Calculated properties

With r2SCAN shifted to the HSE06 gap, we obtain for RbCaGaF6 (Imma, no. 74) a direct-transition absorption onset at α = 1 × 10⁴ cm⁻¹ of 8.59 eV, a calculated onset energy in excess of the band gap E_g of 0.31 eV, a direct-transition absorption onset at α = 10 × 10⁴ cm⁻¹ of 9.28 eV, a linear absorption coefficient (direct transitions, 589 nm) of 0.00 per μm and a photovoltaic efficiency limit of a 0.5 μm film from direct optical transitions of 0.0 %.